Computed values

According to r2SCAN+U, NiMn4O8 (space group C2/m) has an atomic volume of 11 Å3/atom.

According to r2SCAN meta-GGA, Sr2Pd3GaSn4 (space group P-4m2) has an atomic volume of 24 Å3/atom.

According to r2SCAN meta-GGA, Ca3MgAu6Ge4 (space group Imm2) has an atomic volume of 20 Å3/atom.

According to r2SCAN meta-GGA, La8RuIr2Pd (space group P2/m) has an atomic volume of 34 Å3/atom.

At the r2SCAN+rVV10 level, CsLaHgS3 (space group Cmcm) shows an atomic volume of 30 Å3/atom.

At the r2SCAN+U level, Ba2CdPuO6 (space group P2_1/c) shows an atomic volume of 16 Å3/atom.

At the r2SCAN+rVV10 level, Cs2RbGaBi2 (space group Ibam) shows an atomic volume of 44 Å3/atom.

At the r2SCAN meta-GGA level, Ba2Sr2Ca5 (space group C2/m) shows an atomic volume of 51 Å3/atom.

According to r2SCAN+rVV10, C12H9BrCl3NO (space group P-1) has an atomic volume of 12 Å3/atom.

At the r2SCAN meta-GGA level, Au5Sn4Sb (space group R-3m) shows an atomic volume of 23 Å3/atom.

According to r2SCAN meta-GGA, CaCe(BO3)2 (space group R-3) has an atomic volume of 12 Å3/atom.

At the r2SCAN meta-GGA level, Sr2Pd4Si3 (space group Cmce) shows an atomic volume of 18 Å3/atom.